CrCuH$_{12}$N$_4$O$_4$ (C2/c, no. 15) was studied in r²SCAN+rVV10, where its electron m* (∥ a) equals 15 m_0, its conduction-band effective mass along b equals 18 m_0 and its out-of-plane (⊥ ab) electron effective mass m* equals 27 m_0.
Within r2SCAN, CuS$_5$SbSr$_2$ (Cmc2$_1$, no. 36) is found to have an electron m* (∥ a) of 0.55 m_0, an electron effective mass m$_e$* along the c direction of 0.77 m_0 and a conduction-band effective mass along b of 4.8 m_0.
Ir$_3$Sr$_2$Zn$_2$ (C2/m, no. 12) was studied in r2SCAN, where its average volume of strontium atoms by Bader partitioning equals 17.8 Å^3, its average volume of iridium atoms by Bader partitioning equals 24.7 Å^3 and its average volume of zinc atoms by Bader partitioning equals 15.8 Å^3.
C$_{18}$H$_{22}$N$_4$O$_6$ (P$\bar{1}$, no. 2) was studied in r²SCAN+rVV10 shifted to the HSE06 gap, where its direct absorption onset at α = 1 μm⁻¹ equals 4.93 eV, its theoretical absorption onset energy minus bandgap equals 0.44 eV, its direct absorption onset at α = 10 μm⁻¹ equals 5.34 eV, its direct absorption coefficient at 589 nm equals 0.00 per μm and its ideal PCE at 0.5 μm absorber thickness (direct transitions only) equals 0.0 %.
Within r2SCAN, Al$_5$Cu$_2$Mg (Immm, no. 71) is found to have a V/N of 15.4 Å³ per atom.
Within r²SCAN+rVV10, Rb3La2HoTe6 (C2/m) is found to have a conduction-band effective mass of 0.58 m_0.
Ra2HgO2Br2 (C2/m) was studied in r²SCAN+rVV10 shifted to the HSE06 gap, where its refractive index at 589 nm for light polarized along b equals 1.91, its refractive index n for 589 nm light polarised almost normal to the a–b plane equals 1.92 and its principal refractive index at 589 nm (5° from a) equals 2.00.
C$_5$H$_9$NO$_2$ (P2$_1$2$_1$2$_1$, no. 19) was studied in HSE06, where its theoretical E$_{gap}$ equals 6.37 eV.
Within r2SCAN, Rh$_5$TiV$_2$ (Pbam, no. 55) is found to have a net magnetic moment μ of 0.00 μB/atom.
Within r2SCAN, BaPt3Ga5 (Cmcm) is found to have a per-atom electron population of the occupied Ga(4p) states of 2.2 and an occupied Ga 4p band centre relative to E$_F$ of -3.94 eV.
Within r2SCAN, ZrAgGa2 (P4/mmm) is found to have a bulk elastic modulus of 113 GPa.
MgScSe$_2$ (R$\bar{3}$m, no. 166) was studied in r2SCAN, where its average volume of magnesium atoms by Bader partitioning equals 6.0 Å^3, its average volume of scandium atoms by Bader partitioning equals 11.9 Å^3 and its average volume of selenium atoms by Bader partitioning equals 32.0 Å^3.